At the r2SCAN level, thulium palladium silicide (TmPd2Si) (#62) shows a bulk modulus K of 143 GPa.
At the r2SCAN+rVV10 level, strontium bismuth antimonide (SrBiSb) (#11) shows a bulk modulus K of 35 GPa.
According to r2SCAN, magnesium tin silicide (Mg6Sn2Si) (#71) has a bulk modulus K of 50 GPa.
According to r2SCAN, Ca3Mg2Ga4 intermetallic (#12) has a bulk modulus K of 42 GPa.
At the r2SCAN level, double perovskite Ca2InSbO6 shows a bulk modulus K of 158 GPa.
At the r2SCAN level, MnIn2AlS6 (C2/c) shows a bulk modulus K of 70 GPa.
At the r2SCAN level, scandium copper oxide (Sc3CuO) (#221) shows a bulk modulus K of 111 GPa.
At the r2SCAN level, Pd5SnSb (P4/mmm) shows a bulk modulus K of 150 GPa.
At the r2SCAN level, BaPdAgSn2 intermetallic (#129) shows a bulk modulus K of 66 GPa.
According to r2SCAN, Ti4In3 intermetallic (#191) has a bulk modulus K of 97 GPa.
At the r2SCAN level, hafnium tin oxide (HfSnO4) (#109) shows a bulk modulus K of 216 GPa.
According to r2SCAN+rVV10, barium strontium yttrium selenide (Ba2SrYSe4) (#10) has a bulk modulus K of 52 GPa.
At the r2SCAN level, tantalum manganese germanide (TaMnGe) (#189) shows a bulk modulus K of 160 GPa.
At the r2SCAN level, Ca3Ni8Ga (R3m) shows a bulk modulus K of 113 GPa.
At the r2SCAN+rVV10 level, Al2Te3 (Cc) shows a bulk modulus K of 30 GPa.
According to r2SCAN, ScHf3Ni4 intermetallic (#6) has a bulk modulus K of 145 GPa.
At the r2SCAN level, aluminum iridium oxide (Al2IrO6) (#136) shows a bulk modulus K of 244 GPa.
According to r2SCAN, Heusler Co2TiGe has a bulk modulus K of 199 GPa.
At the r2SCAN level, LaWFe11 (Imm2) shows a bulk modulus K of 131 GPa.
According to r2SCAN, Y5RuCu4 intermetallic (#123) has a bulk modulus K of 81 GPa.
According to r2SCAN, NdRu4P12 skutterudite has a bulk modulus K of 175 GPa.
According to r2SCAN, BaPd5Ga2 intermetallic (#71) has a bulk modulus K of 100 GPa.
According to r2SCAN, Sc8InS4 (I4/m) has a bulk modulus K of 81 GPa.
At the r2SCAN+rVV10 level, cadmium bismuth antimonide (CdBiSb) (#1) shows a bulk modulus K of 57 GPa.